Computed values

Cu3AsS4 in P-43m, -2% uniaxial strain along [110] / PET-OMat-S (machine-learned potential) / lowest optical phonon at the zone centre (negative if imaginary) 73.13 cm⁻¹